Computed values

Within DFT (r2SCAN), AuIn [P63/mmc] is found to have an Au 5d projected DOS at the Fermi level (states/eV per Au atom) of 0.099, an In 5s projected DOS at the Fermi level (states/eV per In atom) of 0.11 and an In 5p projected DOS at the Fermi level (states/eV per In atom) of 0.52.
Within DFT (r2SCAN), α-diniobium carbide [#62] is found to have a 4d-projected electron count per Nb site in the occupied bands of 4.0, an occupied Nb 4d band center relative to the Fermi level of -2.55 eV, a 2p-projected electron count per C site in the occupied bands of 3.2 and an occupied C 2p band center relative to the Fermi level of -4.18 eV.
Within hybrid DFT (HSE06), Ca2PbSnTe4 [P4/mmm] is found to have a calculated E_g^dir of 0.75 eV and a calculated band gap including spin-orbit coupling of 0.00 eV.
Within DFT (r2SCAN), Na2Ag2TiS4 (sodium silver titanium sulfide) [#121] is found to have a r2SCAN band gap before spin-orbit correction of 1.93 eV.
intermetallic CaLaRhPd [#38] was studied in DFT (r2SCAN), where its mean Bader charge on calcium atoms equals 1.33 e, its mean Bader charge on lanthanum atoms equals 1.32 e, its mean Bader charge on rhodium atoms equals -1.38 e and its mean Bader charge on palladium atoms equals -1.27 e.
Within r2SCAN+rVV10 shifted to the HSE06 gap, C4H4Li2O6 (lithium tartrate) [#14] is found to have a static refractive index n(0) of 1.60, a high-frequency dielectric constant of 2.55, a n at 589 nm of 1.61, a birefringence in the long-wavelength limit of 0.160, a birefringence (λ = 589 nm) of 0.168 and a V_d of 62.
Within DFT (r2SCAN), intermetallic Y3Zn9Ga2 [#71] is found to have a spectral extent of optical hyperbolicity of 0.00 eV and an average interband dielectric loss factor ε″ over the 800–2500 nm band of 44.
Within DFT (r2SCAN), intermetallic HfNb [#11] is found to have a real part ε_1 of the complex permittivity for 633 nm light of -8.4 and an imaginary permittivity ε″ at 633 nm of 15.
intermetallic Ca2MgBi2 [#72] was studied in hybrid DFT (HSE06), where its calculated E_g^dir equals 1.25 eV, its calculated band gap including spin-orbit coupling equals 0.74 eV and its calculated lowest direct energy gap with spin–orbit effects equals 0.74 eV.
Na4BiNp3S8 (sodium bismuth neptunium sulfide) [#166] was studied in DFT (r2SCAN), where its μ_0M_s equals 0.36 T.
Within DFT (r2SCAN), Sc2ON [#15] is found to have an unscreened free-electron (Drude) plasma energy of 5.46 eV, a minimum unscreened plasma energy over polarizations of 4.91 eV, a ħω of the lowest plasmon of 2.60 eV, a transparency bandwidth above the plasmon resonance of 1.15 eV, a −Re(ε)/Im(ε) at a wavelength of 633 nm of 4.1 and a solar absorptance of an opaque sample of 28 %.
Within r2SCAN+U+rVV10, K4MnBr6 [R-3c] is found to have an E above hull of 0.0 meV/atom and a calculated density of 3.29 g cm⁻³. When it is measured, the density is 3.18 g/cm³ (K4CdCl6 type, powder, 298 K, pycnometry and X-ray).
HgNbI6 (mercury niobium iodide) [#12] was studied in r2SCAN+rVV10, where its E above hull equals 43 meV/atom, its cohesion energy equals 2.47 eV per atom, its calculated density equals 5.72 g cm⁻³ and its formation energy with SOC equals -0.430 eV per atom.
Within r2SCAN+rVV10, Y2AtCl2 [#12] is found to have an Y–Cl nearest-neighbor distance of 2.71 Å and an Y–At nearest-neighbor distance of 3.25 Å.
Within DFT (r2SCAN), intermetallic FeRh4ZnGa2 [#123] is found to have a real part ε_1 of the complex permittivity for 633 nm light of 8.0 and an imaginary permittivity ε″ at 633 nm of 26.
intermetallic Hf3Pt2AuZn3 [#189] was studied in DFT (r2SCAN), where its mean Bader charge on hafnium atoms equals 1.80 e, its mean Bader charge on platinum atoms equals -2.04 e, its mean Bader charge on gold atoms equals -1.40 e and its mean Bader charge on zinc atoms equals 0.02 e.
Within r2SCAN+U, Co2Ti3Sb(PO4)6 [#1] is found to have an E above hull of 58 meV/atom, a calculated density of 3.55 g cm⁻³ and a formation energy with SOC of -2.485 eV per atom.
Rh2Ti4S9 [P-3c1] was studied in DFT (r2SCAN), where its ρλ product along the least favorable axis equals 106 ×10⁻¹⁶ Ω m².
intermetallic YHf2Zn6 [#191] was studied in DFT (r2SCAN), where its electric field gradient V_zz at Zn equals 5.93 ×10²¹ V/m², its η_Q(Zn) equals 0.07, its magnitude of e²qQ/h at the Zn site equals 17.5 MHz and its highest nuclear quadrupole resonance frequency of zinc equals 5.24 MHz.
Within r2SCAN+rVV10, LiI·H2O [#51] is found to have an a-axis hole effective mass of 0.61 m₀, a c-axis hole effective mass of 0.73 m₀ and a hole mass along the b-axis of 3.1 m₀.
Cs2ZnSiSe4 [#70] was studied in r2SCAN+rVV10, where its cell volume per atom equals 32.7 Å³ per atom.
Within hybrid DFT (HSE06), C14H18I2N2P2 [#4] is found to have a calculated E_g^dir of 2.80 eV, a calculated band gap including spin-orbit coupling of 2.61 eV and a calculated lowest direct energy gap with spin–orbit effects of 2.67 eV.
intermetallic La2CdIn [#225] was studied in DFT (r2SCAN), where its 5d-projected electron count per La site in the occupied bands equals 2.3, its occupied La 5d band center relative to the Fermi level equals -1.58 eV, its 4f-projected electron count per La site in the occupied bands equals 0.1, its occupied La 4f band center relative to the Fermi level equals -0.92 eV, its 4d-projected electron count per Cd site in the occupied bands equals 9.9 and its occupied Cd 4d band center relative to the Fermi level equals -9.03 eV.
Rb3PaNp3S8 (rubidium protactinium neptunium sulfide) [#166] was studied in r2SCAN+rVV10, where its m* of holes parallel to the (001) plane equals 12 m₀.
CaZrRuO6 [P-31c] was studied in DFT (r2SCAN), where its Ru magnetic moment equals 1.13 μ_B and its O magnetic moment equals 0.06 μ_B.
MgPa2S5 (magnesium protactinium sulfide) [#55] was studied in hybrid DFT (HSE06), where its calculated bandgap equals 0.67 eV.
Within DFT (r2SCAN), intermetallic Ni2Pd6Cu3 [#2] is found to have an electric field gradient V_zz at Ni of 0.89 ×10²¹ V/m², a η_Q(Ni) of 0.33, a magnitude of e²qQ/h at the Ni site of 3.50 MHz and a highest nuclear quadrupole resonance frequency of nickel of 1.78 MHz.
Ca2AgFeO3Se [#129] was studied in DFT (r2SCAN), where its E above hull equals 26 meV/atom, its cohesion energy equals 4.90 eV per atom and its calculated density equals 5.12 g cm⁻³.
Sr2Ag2F7 [C2/m] was studied in DFT (r2SCAN), where its E(VB) − E(VB−1) in the spin channel of the valence-band maximum equals 0.04 eV.
Within DFT (r2SCAN), LiMgP [Pnma] is found to have an electron effective mass along the b axis of 0.31 m₀, an electron effective mass along the a axis of 0.32 m₀ and an electron effective mass along c of 0.35 m₀.
Within DFT (r2SCAN), MoCrRh4 [Amm2] is found to have a K_0 of 248 GPa.
Within r2SCAN+rVV10 shifted to the HSE06 gap, Cd(NH3)2B6O10N2H6 [Fdd2] is found to have a static refractive index n(0) of 1.63, a high-frequency dielectric constant of 2.67, a n at 589 nm of 1.64, a birefringence in the long-wavelength limit of 0.029, a birefringence (λ = 589 nm) of 0.030 and a V_d of 79.